Within DFT (r2SCAN), Ag2IrF6 (space group C2/m) is found to have a density of 6.53 g/cm³, an energy above competing phases of -22 meV/atom and a cohesive energy of 3.51 eV/atom.

Within DFT (r2SCAN), Ba4SI3 (space group P2/c, monoclinic) is found to have a density of 4.97 g/cm³, an energy above competing phases of 31 meV/atom, a cohesive energy of 3.62 eV/atom and a states at Fermi level of 0.47 per eV per atom.

Within DFT (r2SCAN), Zr5CSb3 (space group P63/mcm) is found to have a density of 7.70 g/cm³, an energy above competing phases of -10 meV/atom, a cohesive energy of 5.72 eV/atom and a states at Fermi level of 0.69 per eV per atom.

actinium oxybromide (AcOBr) (space group P4/nmm, tetragonal) was studied in rev-vdW-DF2, where its density equals 7.76 g/cm³ and its energy above competing phases equals -197 meV/atom. In the lab, it shows a density of 7.89 g/cm³ (tetragonal).

Within DFT (r2SCAN), NaAlP2S6 (space group P-31c, trigonal) is found to have a density of 2.31 g/cm³, an energy above competing phases of 29 meV/atom and a cohesive energy of 3.66 eV/atom.

Within DFT (r2SCAN), Hf6PtC4 (space group Cmcm, orthorhombic) is found to have a density of 13.61 g/cm³, an energy above competing phases of -1 meV/atom, a cohesive energy of 7.81 eV/atom and a states at Fermi level of 0.25 per eV per atom.

CaAuO2 (space group C2/m) was studied in DFT (r2SCAN), where its density equals 7.95 g/cm³, its energy above competing phases equals 84 meV/atom and its cohesive energy equals 4.51 eV/atom.

Within r²SCAN+U, NiSeO4 (space group Cmcm) is found to have a density of 4.77 g/cm³ and an energy above competing phases of -79 meV/atom. In experiments on NiSeO4 (Cmcm), the density is 4.808 g/cm³ (NiSO4 type, 298 K, X-ray density, X-ray powder diffraction).

Within r²SCAN+rVV10, NbNi2Al5 (space group I4/mmm) is found to have a density of 5.22 g/cm³, an energy above competing phases of 26 meV/atom, a cohesive energy of 4.96 eV/atom and a states at Fermi level of 0.28 per eV per atom.

Mn3Al4 (space group Immm) was studied in revTPSS, where its density equals 4.96 g/cm³ and its states at Fermi level equals 0.34 per eV per atom.

Within DFT (r2SCAN), Pb4Os6O19 (space group I23, cubic) is found to have a density of 9.66 g/cm³, an energy above competing phases of 2 meV/atom, a cohesive energy of 5.15 eV/atom and a states at Fermi level of 0.12 per eV per atom.

Within DFT (r2SCAN), Sc2Si3 (space group Fdd2) is found to have a density of 3.50 g/cm³, an energy above competing phases of 87 meV/atom, a cohesive energy of 5.02 eV/atom and a states at Fermi level of 0.33 per eV per atom.